Pd impurity in moly disilicide [I4/mmm] (Δμ$_i$ ≤ 0 and vacancy E$_f$ ≥ 0 as the only bounds on the rich limits, no limits from other compounds) was studied in PBEsol on r2SCAN geometries (remark: not checked against measurements; may not be converged with the cell's size; this route is in doubt), where its Mo-rich equilibrium activation enthalpy of interstitial diffusion, with its most stable site as the zero of energy equals 5.78 eV and its Si-rich equilibrium activation enthalpy of interstitial diffusion, with its most stable site as the zero of energy equals 6.82 eV.
Rh impurity in dinickel silicide [Pnma] (Δμ$_i$ ≤ 0 and vacancy E$_f$ ≥ 0 as the only bounds on the rich limits, no limits from other compounds) was studied in r2SCAN meta-GGA (remark: not checked against measurements), where its Ni-rich equilibrium activation enthalpy of interstitial diffusion, with its most stable site as the zero of energy equals 4.74 eV and its Si-rich equilibrium activation enthalpy of interstitial diffusion, with its most stable site as the zero of energy equals 5.53 eV.
Ge impurity in hafnium(IV) carbide [Fm$\bar{3}$m] (Δμ$_i$ ≤ 0 and vacancy E$_f$ ≥ 0 as the only bounds on the rich limits, no limits from other compounds) was studied in PBEsol on r2SCAN geometries (remark: not checked against measurements), where its Hf-rich equilibrium activation enthalpy of interstitial diffusion, with its most stable site as the zero of energy equals 7.64 eV and its C-rich equilibrium activation enthalpy of interstitial diffusion, with its most stable site as the zero of energy equals 6.42 eV.
Be impurity in pentatitanium trisilicide [P6$_3$/mcm] (Δμ$_i$ ≤ 0 and vacancy E$_f$ ≥ 0 as the only bounds on the rich limits, no limits from other compounds) was studied in optB86b-vdW on r2SCAN geometries (remark: not checked against measurements), where its Ti-rich equilibrium activation enthalpy of interstitial diffusion, with its most stable site as the zero of energy equals 2.13 eV and its Si-rich equilibrium activation enthalpy of interstitial diffusion, with its most stable site as the zero of energy equals 1.53 eV.
Ir impurity in tungsten monocarbide [P$\bar{6}$m2] (Δμ$_i$ ≤ 0 and vacancy E$_f$ ≥ 0 as the only bounds on the rich limits, no limits from other compounds) was studied in RPBE on r2SCAN geometries (remark: not checked against measurements), where its W-rich equilibrium activation enthalpy of interstitial diffusion, with its most stable site as the zero of energy equals 10.14 eV and its C-rich equilibrium activation enthalpy of interstitial diffusion, with its most stable site as the zero of energy equals 10.55 eV.
Within PBEsol on r2SCAN geometries, dissolved Rh in Nb2N [P-31m] (rich limits set by the pure elements or spontaneous vacancies, ignoring other compounds) (remark: not checked against measurements; a lower, disordered structure isn't counted; this route is in doubt) is found to have a Nb-rich equilibrium activation enthalpy of interstitial diffusion, with its most stable site as the zero of energy of 3.83 eV and a N-rich equilibrium activation enthalpy of interstitial diffusion, with its most stable site as the zero of energy of 5.43 eV.
In impurity in tungsten hemicarbide [P$\bar{3}$1m] (Δμ$_i$ ≤ 0 and vacancy E$_f$ ≥ 0 as the only bounds on the rich limits, no limits from other compounds) was studied in RPBE on r2SCAN geometries (remark: not checked against measurements), where its W-rich equilibrium activation enthalpy of interstitial diffusion, with its most stable site as the zero of energy equals 6.05 eV and its C-rich equilibrium activation enthalpy of interstitial diffusion, with its most stable site as the zero of energy equals 6.10 eV.
Be impurity in molybdenum mononitride [Pnma] (Δμ$_i$ ≤ 0 and vacancy E$_f$ ≥ 0 as the only bounds on the rich limits, no limits from other compounds) was studied in r2SCAN meta-GGA (remark: not checked against measurements; the perfect host can distort, which makes this less sure; this route is in doubt), where its Mo-rich equilibrium activation enthalpy of interstitial diffusion, with its most stable site as the zero of energy equals 4.97 eV and its N-rich equilibrium activation enthalpy of interstitial diffusion, with its most stable site as the zero of energy equals 5.99 eV.
Within r2SCAN meta-GGA, Pd impurity in tungsten mononitride [Pm$\bar{3}$m] (Δμ$_i$ ≤ 0 and vacancy E$_f$ ≥ 0 as the only bounds on the rich limits, no limits from other compounds) (remark: not checked against measurements) is found to have a W-rich equilibrium activation enthalpy of interstitial diffusion, with its most stable site as the zero of energy of 4.68 eV and a N-rich equilibrium activation enthalpy of interstitial diffusion, with its most stable site as the zero of energy of 5.41 eV.
Within RPBE on r2SCAN geometries, Ti impurity in niobium(III) nitride [P$\bar{6}$m2] (Δμ$_i$ ≤ 0 and vacancy E$_f$ ≥ 0 as the only bounds on the rich limits, no limits from other compounds) (remark: not checked against measurements; this route is in doubt) is found to have a Nb-rich equilibrium activation enthalpy of interstitial diffusion, with its most stable site as the zero of energy of 11.19 eV and a N-rich equilibrium activation enthalpy of interstitial diffusion, with its most stable site as the zero of energy of 13.10 eV.
Dissolved Ni in Mo3Si [Pm-3n] (rich limits set by the pure elements or spontaneous vacancies, ignoring other compounds) was studied in PBEsol on r2SCAN geometries (remark: not checked against measurements), where its Mo-rich equilibrium activation enthalpy of interstitial diffusion, with its most stable site as the zero of energy equals 5.40 eV and its Si-rich equilibrium activation enthalpy of interstitial diffusion, with its most stable site as the zero of energy equals 4.42 eV.
Sb impurity in cobalt disilicide [Fm$\bar{3}$m] (Δμ$_i$ ≤ 0 and vacancy E$_f$ ≥ 0 as the only bounds on the rich limits, no limits from other compounds) was studied in r2SCAN meta-GGA (remark: not checked against measurements; a lower, disordered structure isn't counted; this route is in doubt), where its Co-rich equilibrium activation enthalpy of interstitial diffusion, with its most stable site as the zero of energy equals 5.08 eV and its Si-rich equilibrium activation enthalpy of interstitial diffusion, with its most stable site as the zero of energy equals 4.46 eV.
Within PBEsol on r2SCAN geometries, Cr impurity in divanadium nitride [P$\bar{3}$1m] (Δμ$_i$ ≤ 0 and vacancy E$_f$ ≥ 0 as the only bounds on the rich limits, no limits from other compounds) (remark: not checked against measurements) is found to have a V-rich equilibrium activation enthalpy of interstitial diffusion, with its most stable site as the zero of energy of 4.75 eV and a N-rich equilibrium activation enthalpy of interstitial diffusion, with its most stable site as the zero of energy of 6.43 eV.
Within r2SCAN meta-GGA, dissolved Ge in RuSi [Pm-3m] (rich limits set by the pure elements or spontaneous vacancies, ignoring other compounds) (remark: not checked against measurements) is found to have a Ru-rich equilibrium activation enthalpy of interstitial diffusion, with its most stable site as the zero of energy of 7.79 eV and a Si-rich equilibrium activation enthalpy of interstitial diffusion, with its most stable site as the zero of energy of 7.52 eV.
Within PBEsol on r2SCAN geometries, Cu impurity in dipalladium silicide [P$\bar{6}$2m] (Δμ$_i$ ≤ 0 and vacancy E$_f$ ≥ 0 as the only bounds on the rich limits, no limits from other compounds) (remark: not checked against measurements; this route is in doubt) is found to have a Pd-rich equilibrium activation enthalpy of interstitial diffusion, with its most stable site as the zero of energy of 2.78 eV and a Si-rich equilibrium activation enthalpy of interstitial diffusion, with its most stable site as the zero of energy of 2.79 eV.
Within optB86b-vdW on r2SCAN geometries, dissolved In in TiSi [Pnma] (rich limits set by the pure elements or spontaneous vacancies, ignoring other compounds) (remark: not checked against measurements) is found to have a Ti-rich equilibrium activation enthalpy of interstitial diffusion, with its most stable site as the zero of energy of 7.01 eV and a Si-rich equilibrium activation enthalpy of interstitial diffusion, with its most stable site as the zero of energy of 5.47 eV.
Within PBEsol on r2SCAN geometries, Ge impurity in tantalum(III) nitride [P$\bar{6}$m2] (Δμ$_i$ ≤ 0 and vacancy E$_f$ ≥ 0 as the only bounds on the rich limits, no limits from other compounds) (remark: not checked against measurements) is found to have a Ta-rich equilibrium activation enthalpy of interstitial diffusion, with its most stable site as the zero of energy of 8.97 eV and a N-rich equilibrium activation enthalpy of interstitial diffusion, with its most stable site as the zero of energy of 11.57 eV.
Ga impurity in molybdenum hemicarbide [Pbcn] (Δμ$_i$ ≤ 0 and vacancy E$_f$ ≥ 0 as the only bounds on the rich limits, no limits from other compounds) was studied in optB86b-vdW on r2SCAN geometries (remark: not checked against measurements), where its Mo-rich equilibrium activation enthalpy of interstitial diffusion, with its most stable site as the zero of energy equals 3.93 eV and its C-rich equilibrium activation enthalpy of interstitial diffusion, with its most stable site as the zero of energy equals 4.21 eV.
Within optB86b-vdW on r2SCAN geometries, dissolved Mn in VN [P-6m2] (rich limits set by the pure elements or spontaneous vacancies, ignoring other compounds) (remark: not checked against measurements; this route is in doubt) is found to have a V-rich equilibrium activation enthalpy of interstitial diffusion, with its most stable site as the zero of energy of 7.34 eV and a N-rich equilibrium activation enthalpy of interstitial diffusion, with its most stable site as the zero of energy of 10.07 eV.
Ni impurity in molybdenum monophosphide [P$\bar{6}$m2] (Δμ$_i$ ≤ 0 and vacancy E$_f$ ≥ 0 as the only bounds on the rich limits, no limits from other compounds) was studied in PBEsol on r2SCAN geometries (remark: not checked against measurements), where its Mo-rich equilibrium activation enthalpy of interstitial diffusion, with its most stable site as the zero of energy equals 2.99 eV and its P-rich equilibrium activation enthalpy of interstitial diffusion, with its most stable site as the zero of energy equals 4.03 eV.